Within r2SCAN+SOC, gallium on the zinc site (GaZn) (site 6 of 6) in ZnO (P3m1) (sublattice concentration 1/18) is found to have a substitutional energy of 0.0 eV.